Simulation summary

compound & space group & case & method & remark & result \\
\hline
HfO2 & Pca21 & Si on Hf's site next to interstitial O, charge -1, spin 1/2, about C1 symmetry, nucleus: O with 1 Si at 1.76 Å, 1 O at 1.98 Å and 2 Hf at 2.13 to 2.26 Å, part of the defect and with the most spin & r2SCAN on HSE06 geometries & this charge is never the stable one; the electron may be partly the host's own; the sign means little, as η is near 1 & e²qQ/h for ¹⁷O -5.28 MHz \\
HfSiO4 & I41/amd & F on O's site next to Si on Hf's site, charge 0, spin 1/2, about C1 symmetry, nucleus: O with 2 Si at 1.66 to 1.70 Å and 1 Hf at 2.30 Å, 1.7 Å from the atom with the most spin & r2SCAN on HSE06 geometries & - & e²qQ/h for ¹⁷O -4.81 MHz; Voronoi atomic spin population ρ 0.041 electrons \\
α-quartz SiO$_{2}$ & - & $\mathrm{Zr_{Si}}$–$\mathrm{C_{O}}$ center, charge +1, spin 1/2, about C1 symmetry, nucleus: O with 1 Si at 1.61 Å and 1 Zr at 1.93 Å, 2.8 Å from the atom with the most spin & r2SCAN on HSE06 geometries & a lower, rearranged state exists & e²qQ/h for ¹⁷O -2.71 MHz; Voronoi atomic spin population ρ 0.038 electrons \\
HfZrO$_{4}$ & No. 7 & $\mathrm{H_{i}}$–$\mathrm{Ga_{Hf}}$ center, polar orthorhombic phase, Hf and Zr in alternate (001) planes, charge +1, spin 1/2, about C1 symmetry, nucleus: O with 1 Hf at 2.02 Å, 1 Zr at 2.14 Å and 1 O at 2.27 Å, with the most spin & r2SCAN on HSE06 geometries & a lower, rearranged state exists & e²qQ/h for ¹⁷O -8.89 MHz; Voronoi atomic spin population ρ 0.537 electrons \\
monoclinic ZrO$_{2}$ & No. 14 & $\mathrm{Pb_{Zr}}$ defect, charge +1, spin 1/2, about C1 symmetry, nucleus: O with 1 Pb at 2.09 Å and 2 Zr at 2.09 to 2.14 Å, 2.73 Å from the atom with the most spin & r2SCAN on HSE06 geometries & - & e²qQ/h for ¹⁷O -4.93 MHz; Voronoi atomic spin population ρ 0.027 electrons \\
α-Al$_{2}$O$_{3}$ & No. 167 & $\mathrm{Ru_{Al}}$ defect, charge -2, spin 1/2, about C1 symmetry, nucleus: O with 3 Al at 1.79 to 1.95 Å and 1 Ru at 2.14 Å, 2.14 Å from the atom with the most spin, mean of 2 alike & r2SCAN on HSE06 geometries & this charge is never the stable one & e²qQ/h for ¹⁷O 2.19 MHz; Voronoi atomic spin population ρ 0.004 electrons \\